First-principles data

When the band of the symmetric As-H stretch of AsH2 bonded to Si (one mode per cell) at the reacting site after the step AsH3(g) → AsH2* + H* (at an adatom and the nearest rest atom (bare Si and bare Si)) on clean Si(111)(2×2) with adatoms (1.5 nm² per periodic cell) is calculated with DFT (PBEsol) (remark: the product may have lower forms), the mean internuclear distance r of the bonds taking part in the stretch is 1.532 Å. When the Si_Mo-H_i pair in molybdenum [Im-3m, No. 229] (supercell of 108 sites, pair distance 4.75 Å, 1 shared host neighbour, H with 4 neighbouring Mo) is calculated with RPBE on rescaled r2SCAN geometries (remark: not checked against measurements), the binding energy of the complex (positive if association is favoured) is 0.015 eV. We ran harmonic transition-state theory on r2SCAN+rVV10//rev-vdW-DF2 on cleavage of hydrogen from surface-bound CHNH, with HCN and H both staying adsorbed, on NiAl(100) terminated by aluminum (remark: the same calculation in rev-vdW-DF2 missed its lab check on barriers) and found that its log10 k_fwd (s⁻¹) at 200 °C is -8.5, its log10 k_fwd (s⁻¹) at 300 °C is -4.6, its log10 k_fwd (s⁻¹) at 400 °C is -1.8 and its log10(k_rev/s⁻¹) at 300 °C, per site at unit coverages is -2.0. We ran r2SCAN-D4/SMD//B3LYP-D4 on the oxidation of the Si-Si bond in the silicon cluster model SiH2F-SiH3 by aqueous H2O2/HCl (one-step oxidation by 1 molar preassociated etchant with 3 added explicit waters) (remark: this method missed its lab check) and found that its relative Gibbs energy of the pre-reactive complex (25 °C, separated reactants as zero) is 23.0 kJ mol⁻¹, its G_TS − G_reactants (separated reactants) for making 3 Si-O bonds, breaking Si-Si and O-O and transferring 2 H, at 25 °C is 55.8 kJ mol⁻¹ and its relative free energy of the product complex (PC) at 25 °C, with the sum of the isolated reactants set to zero is -508.9 kJ mol⁻¹. When TiN(111) with 1 ML NH on the next N sites and adsorbed NbCl5 (intact molecule, surface coverage 1.08 nm^-2) is calculated with r2SCAN+rVV10 (remark: not checked against measurements; an idealized termination), the adsorption energy E_ads (negative = exothermic) is -1.73 eV. When a Zr atom (bonded to 4 Cl, and to 3 Co of the surface) of intact adsorbed ZrCl4 on clean Co(0001) (adsorbate coverage of 1.19 per nm²) is calculated with r2SCAN ΔSCF on r2SCAN+rVV10 geometries (remark: its lab check passed, but had no case like this; its calibration, in a metal, may not carry over; about the mean of a spin-split line; less sure for a transition metal in a compound), the Zr 3d5/2 BE (vs. E_F, one-point calibration to experiment) is 180.21 eV. When polar orthorhombic (Pca21) ZrO2 ((011) film at +3% biaxial strain, uniform polarization reversal with oxygen crossing the cation planes, through Pbcm) is calculated with DFT (PBEsol) (remark: the same calculation in r2SCAN+rVV10 missed its lab check; real films switch at far lower fields), the E_c (intrinsic, max. path slope, forward) is 13.0 MV/cm and the intrinsic coercive field from the maximum slope of the switching path, backward is 13.1 MV/cm. When the surface dissociation step H2(ad) → 2 H(ad) on ruthenium(0001) with a pre-existing chlorine coverage of 6.9 atoms per nm² (slab cell with a surface area of 1.02 nm²) is calculated with optB88-vdW//rev-vdW-DF2 (remark: the same calculation in rev-vdW-DF2 missed its lab check on clean surfaces' barriers; it binds differently on the clean surface), the difference in gas-referenced transition-state energy between the covered and clean surfaces (covered − clean) is 0.57 eV. We ran r2SCAN+rVV10//rev-vdW-DF2 on the reaction of one gaseous W(C6H6)2 with 3 gaseous N2H4 to give solid tungsten plus one gaseous C6H6, 6 gaseous HCN and 6 gaseous H2 (remark: this method missed its lab check, putting depositions too far uphill) and found that its ZPE-uncorrected reaction energy (electronic energies only) is 5.52 eV, its Gibbs free energy change at 200 °C for gaseous reactants and products each at 1 bar is -2.40 eV, its Gibbs free energy change at 300 °C for gaseous reactants and products each at 1 bar is -3.70 eV and its Gibbs free energy change at 400 °C for gaseous reactants and products each at 1 bar is -5.01 eV. When the band of the symmetric N-C stretch of CH3 bonded to N (the lower in wavenumber of 2 such; one mode per cell) at the reacting site after the step N-H* + Hf(NMe2)4 → N-Hf(NMe2)3* + HNMe2 on a-Si3N4 surface (4.3 NH2 nm⁻², 4.3 NH nm⁻²) (1.2 nm² per periodic cell) is calculated with DFT (PBEsol) (remark: not checked against measurements; one small patch, and a learned potential made the glass; the product may have lower forms), the IR intensity per cell with the field normal to the surface is 0.7 km/mol. When a C atom (in a molecule with no bond to the surface; bonded to 2 H, C and As; one of 3 alike) of intact adsorbed AsEt3 on (101) surface of α-cristobalite SiO2 with a single-silanol density of 4.9 nm⁻² (adsorbate coverage of 0.61 per nm²) is calculated with r2SCAN on r2SCAN+rVV10 geometries, the initial-state Bader charge of C (no core hole) is -0.25 e, the Bader charge on core-ionised C, counting the hole's positive charge is -1.14 e, the increase in the adsorbate's Bader electron population with the core hole (an overestimate of the charge transfer) is 0.07 and the CLS_max − CLS_min for C 1s over like atoms (initial state) is 0.18 eV. We ran rev-vdW-DF2 on an adatom of N on free-standing monolayer ZrNCl (β) (remark: the same atoms are lower as another defect; not checked against measurements) and found that its binding energy of the free neutral atom to the sheet (positive if bound) is 0.33 eV. We ran DFT (PBEsol) on v_Zn-mediated Cd_Zn diffusion in zinc-blende ZnS (path: the lowest for long-range travel, charge -2) (remark: not checked against measurements) and found that its E_m is 1.33 eV. We ran HSE06 hybrid DFT on a pair made of antisite Si on the C sublattice and interstitial H in 4H-silicon carbide (global-minimum configuration found for each charge state) (remark: not checked against measurements) and found that its lowest of the three principal elastic dipole components, charge -1, Fermi level pinned to the VBM (positive = lattice dilation) is 23.7 eV, its middle of the three eigenvalues of the elastic dipole P, charge state q = -1, Fermi level pinned at the VBM, P > 0 for expansion is 24.2 eV and its maximum principal elastic dipole, charge -1, E_F − E_VBM = 0 (positive for expansion) is 31.0 eV. When wurtzite AlN co-doped with Zn (8.33% of cation sites) and Hf (8.33% of cation sites) ((0001)-oriented film at +2% biaxial strain, single Al40Zn4Hf4N48 special quasirandom structure, lowest unconstrained polarization-switching path found for 48 formula units) is calculated with HSE06 on r2SCAN+rVV10 geometries (remark: not checked against measurements), the barrier height for polarization switching is 69.7 meV per formula unit. We ran optB88-vdW//rev-vdW-DF2 on the reaction Hf(HCl)(NH2)CpCl* → Hf(NH2)CpCl* + HCl* on Hf/N-terminated HfN(100) (remark: the same calculation in rev-vdW-DF2 missed its lab check; a reactant or product has no intact minimum) and found that its activation energy (E_a) relative to the adsorbed reactant state is 0.10 eV.